First-principles data

At the HSE06+D3(BJ) level, a sheet of In2Ga2Se5Te (space group Cm, no. 8) (2 ML) (remark: doubtful) shows an ionization potential of 6.2 eV.

According to DFT (LDA), Ru substituting for In (site 5 of 6) in In6Al2P5Sb3 (space group Pm) (1 in 12) has a calculated energy of the lowest unoccupied state relative to the highest occupied state of 0.000 eV.

According to HISS, the (010) facet of Ge3Se2Te (space group P21/m, no. 11) (thickness t = 8.1 Å) has a conduction band minimum below the vacuum level of 4.1 eV.

According to DFT-HSE06, Ag2InGa2Sn3 (space group C222) (remark: doubtful: it relaxed to a cell whose proportions differ from the given one's by over 8%) has an enthalpy of formation of 0.1 eV per atom.

At the MACE-MPA-0 (machine-learned potential) level, Zr3PtRhPdAlIn2 (space group Pm, no. 6) shows a Debye characteristic temperature from elastic data of 272.4 K.

According to r2SCAN+rVV10, the (110) surface of Ti4WCo3 (space group P4/mmm) (10.7 Å film) has a surface energy of 2.5 J m-2.

According to DFT (LDA), Al replacing Ni in LaNiSb2 (space group P4/nmm, no. 129) (12.5% Al doping) has a DOS within ~0.4 eV of EF of 0.583 states/eV per atom.

At the GAM level, a neutral Ga-on-In antisite (next to 1 In and 3 S) in InGaSTe (space group Pm) (32-atom cell, from the pure elements) (remark: doubtful: it includes the strain energy of another functional's geometry) shows a formation enthalpy of -0.5 eV.

At the rev-vdW-DF2 level, a neutral vacant Hf site in HfZr2TaN4 (space group P3m1, no. 156) (vs. pure elements, 32 atoms/cell) (remark: doubtful: it includes the strain energy of another functional's geometry) shows a formation enthalpy of 2.9 eV.

At the DFT-HSE06 level, vanadium replacing Ti in Cu3Au-type TiIr3 (1 in every 8 substituted) shows a DOS within ~0.4 eV of EF of 0.503 states/eV per atom.

According to DFT-r2SCAN, the (001) facet of Mo5Al3 (space group I4/mcm, no. 140) (thickness t = 8.8 Å) has a surface energy of 2.4 J m-2.

At the DFT-r2SCAN level, Hf4NbC2N3 (space group I4mm, no. 107) shows an atomic volume of 12 Å³/atom.

According to DFT-HSE06, the (100) facet of Ta3NbV (space group C2/m, no. 12) (thickness t = 13.2 Å) (remark: doubtful: it includes the strain energy of another functional's geometry) has a surface energy of 2.8 J m-2.

At the DFT-r2SCAN level, Y3InS (space group Cmcm, no. 63) shows an atomic volume of 26 Å³/atom.

At the DFT (LDA) level, a sheet of HfZr2S3Se3 (space group R3, no. 146) (1-layer-thick film) (remark: doubtful) shows an ionization potential of 6.1 eV.

At the MS0 level, a (100) film of CuAsSe2 (~8 Å thick, indexed on the ordered crystal's axes) shows an ionization potential of 4.9 eV.